Calculated properties

With r2SCAN+rVV10, we obtain for Li2PtPb [F-43m] a magnetic moment per atom of 0.00 μB/atom.
With DFT-r2SCAN, we obtain for Ba2AuGa [Amm2] a magnetic moment per atom of 0.00 μB/atom.
With DFT-r2SCAN, we obtain for Mg2Zr5C3N3 [R3m] a magnetic moment per atom of 0.00 μB/atom.
Calculations on As4Se6 [Fd-3m] with r2SCAN+rVV10 yield a magnetic moment per atom of 0.00 μB/atom.
With r2SCAN+rVV10, we obtain for Tl2SiP2 [Ibam] a magnetic moment per atom of 0.00 μB/atom.
Calculations on Cs3BN2 [I4/mmm] with r2SCAN+rVV10 yield a magnetic moment per atom of 0.00 μB/atom.
Calculations on pyrochlore La2Hf2O7 [Fd-3m] with r2SCAN+rVV10 yield a magnetic moment per atom of 0.00 μB/atom.
Calculations on α-cristobalite silica with r2SCAN+rVV10 yield a magnetic moment per atom of 0.00 μB/atom.
Calculations on copper(I) bromide-IV with r2SCAN+D4 yield a magnetic moment per atom of 0.00 μB/atom.
Calculations on Zr2CoNi [Fm-3m] with DFT-r2SCAN yield a magnetic moment per atom of 0.04 μB/atom.
With DFT-r2SCAN, we obtain for LaIrCu4 [Cmmm] a magnetic moment per atom of 0.00 μB/atom.
With r2SCAN+rVV10, we obtain for NbSn3 [Cmce] a magnetic moment per atom of 0.00 μB/atom.
Calculations on AgCuO2 [C2/m] with r2SCAN+rVV10 yield a magnetic moment per atom of 0.00 μB/atom.
With DFT-PBE, we obtain for YPt [Pm-3m] a magnetic moment per atom of 0.00 μB/atom.
With DFT-r2SCAN, we obtain for Nb5P4 [I4/m] a magnetic moment per atom of 0.00 μB/atom.
Calculations on Ba3TiTe5 [Imm2] with r2SCAN+rVV10 (remark: the magnetic order is undecided) yield a magnetic moment per atom of 0.08 μB/atom.
With DFT-r2SCAN, we obtain for LaPrMg4 [F-43m] (remark: 4f moments left out) a magnetic moment per atom of 0.00 μB/atom.
With HSE06+D3, we obtain for Ga2TeSe2 [I4_1md] a magnetic moment per atom of 0.00 μB/atom.
With DFT-r2SCAN, we obtain for RbTlO2 [R-3m] a magnetic moment per atom of 0.00 μB/atom.
With DFT-r2SCAN, we obtain for ZrGa2 [I41/amd] a magnetic moment per atom of 0.00 μB/atom.
With DFT-r2SCAN, we obtain for InAlSb2O8 [C2/c] a magnetic moment per atom of 0.00 μB/atom.
Calculations on CsAu4InS4 [P-42_1c] with r2SCAN+rVV10 yield a magnetic moment per atom of 0.00 μB/atom.
Calculations on cesium alanate (CsAlH4) [I4_1/amd] with DFT-r2SCAN yield a magnetic moment per atom of 0.00 μB/atom.
Calculations on Na4BaO3 [P-31m] with DFT-r2SCAN yield a magnetic moment per atom of 0.00 μB/atom.
With DFT-r2SCAN, we obtain for LiTaN2 [R-3m] a magnetic moment per atom of 0.00 μB/atom.
With DFT-PBE, we obtain for D022 HfAl3 [I4/mmm] a magnetic moment per atom of 0.00 μB/atom.
Calculations on LaLuO2Br2 [Pmma] with DFT-r2SCAN yield a magnetic moment per atom of 0.00 μB/atom.
With DFT-r2SCAN, we obtain for GeSi9C10 [Cm] a magnetic moment per atom of 0.00 μB/atom.
With r2SCAN+D4, we obtain for YGeCl5 [C2/m] a magnetic moment per atom of 0.00 μB/atom.
Calculations on Ti4Cd5N3 [R-3m] with DFT-r2SCAN yield a magnetic moment per atom of 0.00 μB/atom.
Calculations on KLiSi2O5 [P2_1] with DFT-r2SCAN yield a magnetic moment per atom of 0.00 μB/atom.
With r2SCAN+rVV10, we obtain for MgCd4Cl10 [R-3m] a magnetic moment per atom of 0.00 μB/atom.